crystal; case; theory; remark; result
neutral Si–O bond hydrolysis in Si(OH)3–OSi(OH)3 (SiO2 cluster model) in water; alt. to lowest path found, associative mechanism, pure H₂O, 3 additional explicit H₂O; ωB97M-V/SMD//B3LYP-D4; this method missed its lab check; free energy of activation ΔG_act (25 °C, max. rise from reactants or any prior minimum) 82.0 kJ/mol
aqueous oxidation of the Ge-Ge bond of GeH2(GeH3)-GeH3 (a cluster model of germanium) by H2O2 with HCl; 3 more explicit waters, c(etchant) = 1 mol/L, etchant preassembled, oxidation in one step; ωB97M-V/C-PCM//B3LYP-D4; "this method missed its lab check; probably too high, as this functional overestimates saddles with a long O-O bond; ωB97M-V's barriers for Ge and SiGe are far above those from measured etch rates"; "free energy of activation ΔG_act (25 °C, max. rise from reactants or any prior minimum) 161.4 kJ/mol; log10 of the Eyring rate constant per bond (s⁻¹) at 25 °C and 1 M preassociated etchant -15.5"
the aqueous cleavage of the Ge-F bond of [GeF5-F]²⁻ by water; 3 further explicit waters, in pure water, dissociative path; PBE0-D3(BJ)/SMD//B3LYP-D4; "this method missed its lab check; continuum solvation is poor at so high a charge"; "free energy of activation ΔG_act (25 °C, max. rise from reactants or any prior minimum) 87.6 kJ/mol; base-10 logarithm of the per-bond Eyring rate (s⁻¹) in neat water at 25 °C -2.6"
the aqueous cleavage of the Al-O bond of Al(OH)2(H2O)-OSi(OH)3 (a cluster model of a silicate of Al) by water; 3 further explicit waters, in pure water, hydrolysis; ωB97M-V/SMD//B3LYP-D4; "this method missed its lab check; the metal has fewer neighbors than in many solids, so may react far more easily than its film; the metal may hold too few waters; ωB97M-V's barriers on metals are below measured ones; forms with a further bridge, which can be much lower, were left out"; "free energy of activation ΔG_act (25 °C, max. rise from reactants or any prior minimum) 40.7 kJ/mol; base-10 logarithm of the per-bond Eyring rate (s⁻¹) in neat water at 25 °C 5.7"
aqueous oxidation of the Si-H bond of Si(SiH3)(NH2)(OH)-H (a cluster model of silicon with nitrogen) by HO2⁻; alternative path (not the lowest found) via multi-step oxidation, 3 extra explicit waters, 1 M etchant; PBE0-D3(BJ)/SMD//B3LYP-D4; "this method missed its lab check; rough, as a constrained structure stands in for a saddle"; free energy of activation ΔG_act (25 °C, max. rise from reactants or any prior minimum) 58.9 kJ/mol
Si-O bond-breaking step in the wet etch of Si(OSiH3)2(CH3)-OSiH3 (low-k organosilicate glass cluster model) by aqueous F⁻ with NH4⁺; explicit solvation by 3 extra waters, 1 molar etchant in preassociated form, associative channel, distinct from the lowest channel identified; r²SCAN-D4/SMD//B3LYP-D4; this method missed its lab check; free energy of activation ΔG_act (25 °C, max. rise from reactants or any prior minimum) 82.9 kJ/mol
the aqueous cleavage of the Sc-N bond of Sc(OH)2(H2O)-NHSc(OH)2(H2O) (a cluster model of ScN) by HCl; 3 further explicit waters, etchant at 1 mol/L, its parts already together, a path on which the metal first binds the new group; PBE0-D3(BJ)/SMD//B3LYP-D4; "this method missed its lab check; the metal has fewer neighbors than in many solids, so may react far more easily than its film; the metal may hold too few waters; ωB97M-V's barriers on metals are below measured ones; forms with a further bridge, which can be much lower, were left out"; "free energy of activation ΔG_act (25 °C, max. rise from reactants or any prior minimum) 54.3 kJ/mol; log10 of the Eyring rate constant per bond (s⁻¹) at 25 °C and 1 M preassociated etchant 3.3"
aqueous cleavage of the Si-Si bond of Si(OSiH3)3-SiH3 (a cluster model of silicon under its native oxide) by water; in neat water with 3 additional explicit waters, associative route; PBE0-D3(BJ)/SMD//B3LYP-D4; this method missed its lab check; "free energy of activation ΔG_act (25 °C, max. rise from reactants or any prior minimum) 116.7 kJ/mol; base-10 logarithm of the per-bond Eyring rate (s⁻¹) in neat water at 25 °C -7.6"
the aqueous oxidation of the Si-H bond of Si(OSiH3)3-H (a cluster model of silicon's native oxide) by H2O2 with HF; 3 further explicit waters, etchant at 1 mol/L, its parts already together, multistep oxidation; ωB97M-V/SMD//B3LYP-D4; this method missed its lab check; "free energy of activation ΔG_act (25 °C, max. rise from reactants or any prior minimum) 129.5 kJ/mol; log10 of the Eyring rate constant per bond (s⁻¹) at 25 °C and 1 M preassociated etchant -9.9"
Ge–F bond-breaking reaction between [GeF4-F]⁻ and OH⁻ in aqueous medium; associative pathway, 3 additional explicit waters, etchant concentration 1 mol/L; DLPNO-CCSD(T)/CBS//B3LYP-D4 plus ωB97M-V/SMD solvation; "this method missed its lab check; continuum solvation is poor at so high a charge"; "free energy of activation ΔG_act (25 °C, max. rise from reactants or any prior minimum) 55.4 kJ/mol; log10 of the pseudo-first-order Eyring rate constant per bond in s⁻¹ at 25 °C and 1 mol/L etchant 3.1"
aqueous-phase Si–N bond scission by HF + H3O⁺ in the SiCN model cluster Si(CH3)3-NHSiH3; 3 more waters included explicitly, 1 mol dm⁻³ etchant with its components already associated, proceeds directly with no adduct; LC-ωPBE-D3(BJ)/SMD//B3LYP-D4; "this method missed its lab check; ωB97M-V's Si-N barriers are far below those from measured etch rates"; "free energy of activation ΔG_act (25 °C, max. rise from reactants or any prior minimum) 30.9 kJ/mol; log10 of the Eyring rate constant per bond (s⁻¹) at 25 °C and 1 M preassociated etchant 7.4"
the aqueous cleavage of the Si-Si bond of SiH2(OH)-SiH2BH3⁻ (a cluster model of boron-doped silicon) by water; 3 further explicit waters, in pure water, direct path with no adduct; ωB97M-V/C-PCM//B3LYP-D4; this method missed its lab check; "free energy of activation ΔG_act (25 °C, max. rise from reactants or any prior minimum) 183.7 kJ/mol; base-10 logarithm of the per-bond Eyring rate (s⁻¹) in neat water at 25 °C -19.4"
HF2⁻-induced rupture of the Si–Cl bond of SiCl3-Cl in aqueous media; plus 3 explicit H2O, etchant conc. 1 M, proceeding associatively on a path other than the lowest found; DLPNO-CCSD(T)/CBS//B3LYP-D4 plus ωB97M-V/SMD solvation; this method missed its lab check; free energy of activation ΔG_act (25 °C, max. rise from reactants or any prior minimum) 57.1 kJ/mol
Si–Si backbond cleavage by aqueous HF2⁻ at SiH-Si in the H-terminated Si9 dimer cluster model of Si(100); 3 extra explicit H2O, [etchant] = 1 M, direct route, no adduct; LC-ωPBE-D3(BJ)/SMD//B3LYP-D4; "this method missed its lab check; a lower path may exist"; "free energy of activation ΔG_act (25 °C, max. rise from reactants or any prior minimum) 137.3 kJ/mol; log10 of the pseudo-first-order Eyring rate constant per bond in s⁻¹ at 25 °C and 1 mol/L etchant -11.3"
aqueous cleavage of the Si-Si bond of Si(OH)-Si at a corner of a ten-atom cage cut from silicon and capped with H, as on a (111) face (a cluster model of silicon) by HF; associative pathway, 3 additional explicit waters, etchant concentration 1 mol/L; r²SCAN-D4/SMD//B3LYP-D4; "this method missed its lab check; rough, as its top isn't a saddle"; "free energy of activation ΔG_act (25 °C, max. rise from reactants or any prior minimum) 86.4 kJ/mol; log10 of the pseudo-first-order Eyring rate constant per bond in s⁻¹ at 25 °C and 1 mol/L etchant -2.3"
Si-Sn bond breaking by F⁻(aq) in SiGeSn modeled as a SiF3-SnH3 cluster; plus 3 explicit H2O, etchant conc. 1 M, proceeding associatively on a path other than the lowest found; ωB97M-V/SMD//B3LYP-D4; "this method missed its lab check; rough, as a constrained structure stands in for a saddle"; free energy of activation ΔG_act (25 °C, max. rise from reactants or any prior minimum) 29.3 kJ/mol
cleavage of the Si–Ge bond by HF in water for the SiH2(OH)-GeH3 cluster model of SiGe; associative pathway, 3 additional explicit waters, etchant concentration 1 mol/L; DLPNO-CCSD(T)/CBS//B3LYP-D4 plus ωB97M-V/SMD solvation; "this method missed its lab check; ωB97M-V's barriers for Ge and SiGe are far above those from measured etch rates"; "free energy of activation ΔG_act (25 °C, max. rise from reactants or any prior minimum) 69.8 kJ/mol; log10 of the pseudo-first-order Eyring rate constant per bond in s⁻¹ at 25 °C and 1 mol/L etchant 0.6"
aqueous cleavage of the Ge-Si bond of Ge(OSiH3)(SiH3)2-SiH3 (a cluster model of SiGe under its native oxide) by F⁻; associative pathway, 3 additional explicit waters, etchant concentration 1 mol/L; ωB97M-V/SMD//B3LYP-D4; "this method missed its lab check; ωB97M-V's barriers for Ge and SiGe are far above those from measured etch rates"; "free energy of activation ΔG_act (25 °C, max. rise from reactants or any prior minimum) 144.8 kJ/mol; log10 of the pseudo-first-order Eyring rate constant per bond in s⁻¹ at 25 °C and 1 mol/L etchant -12.6; log10 of the bimolecular Eyring rate constant per bond (L mol⁻¹ s⁻¹, 25 °C, dilute limit) -12.6"
the aqueous cleavage of the Ge-Si bond of Ge(SiH3)(OH)2-SiH3 (a cluster model of SiGe) by F⁻; 4 further explicit waters, etchant at 1 mol/L, associative path; ωB97M-V/SMD//B3LYP-D4; "this method missed its lab check; ωB97M-V's barriers for Ge and SiGe are far above those from measured etch rates"; "free energy of activation ΔG_act (25 °C, max. rise from reactants or any prior minimum) 132.7 kJ/mol; log10 of the pseudo-first-order Eyring rate constant per bond in s⁻¹ at 25 °C and 1 mol/L etchant -10.5; log10 of the bimolecular Eyring rate constant per bond (L mol⁻¹ s⁻¹, 25 °C, dilute limit) -10.5"
cleavage of the Si–O bond by H3PO4 in water for the Si(OSiH3)F2-OSiH3 cluster model of SiO2; associative pathway, 3 additional explicit waters, etchant concentration 1 mol/L; ωB97M-V/SMD//B3LYP-D4; this method missed its lab check; "free energy of activation ΔG_act (25 °C, max. rise from reactants or any prior minimum) 59.7 kJ/mol; log10 of the pseudo-first-order Eyring rate constant per bond in s⁻¹ at 25 °C and 1 mol/L etchant 2.3; log10 of the bimolecular Eyring rate constant per bond (L mol⁻¹ s⁻¹, 25 °C, dilute limit) 2.3"
breaking of the Si-O bond in a cluster model of SiO2, Si(OH)3-OSi(OH)3, on reaction with HF2⁻ in the aqueous phase; associative pathway, 6 additional explicit waters, etchant concentration 1 mol/L; ωB97M-V/SMD//B3LYP-D4; this method missed its lab check; "free energy of activation ΔG_act (25 °C, max. rise from reactants or any prior minimum) 45.0 kJ/mol; log10 of the pseudo-first-order Eyring rate constant per bond in s⁻¹ at 25 °C and 1 mol/L etchant 4.9; log10 of the bimolecular Eyring rate constant per bond (L mol⁻¹ s⁻¹, 25 °C, dilute limit) 4.9"
the aqueous cleavage of the Si-N bond of SiH-NH at a corner of the cage Si4(NH)6, whose other corners bear H (a cluster model of silicon nitride) by water; 3 further explicit waters, in pure water, a second alternative to the lowest path found, associative path; ωB97M-V/SMD//B3LYP-D4; "this method missed its lab check; ωB97M-V's Si-N barriers are far below those from measured etch rates"; free energy of activation ΔG_act (25 °C, max. rise from reactants or any prior minimum) 85.2 kJ/mol
the aqueous cleavage of the Ge-Sn bond of GeH3-SnH3 (a cluster model of GeSn) by HF2⁻; 3 further explicit waters, etchant at 1 mol/L, direct path with no adduct; ωB97M-V/C-PCM//B3LYP-D4; this method missed its lab check; "free energy of activation ΔG_act (25 °C, max. rise from reactants or any prior minimum) 125.0 kJ/mol; log10 of the pseudo-first-order Eyring rate constant per bond in s⁻¹ at 25 °C and 1 mol/L etchant -9.1"
cleavage of the Si–O bond by H3PO4 in water for the Si(OSiH3)(OH)2-OSiH3 cluster model of SiO2; associative pathway, 3 additional explicit waters, etchant concentration 1 mol/L; LC-ωPBE-D3(BJ)/SMD//B3LYP-D4; this method missed its lab check; "free energy of activation ΔG_act (25 °C, max. rise from reactants or any prior minimum) 64.3 kJ/mol; log10 of the pseudo-first-order Eyring rate constant per bond in s⁻¹ at 25 °C and 1 mol/L etchant 1.5"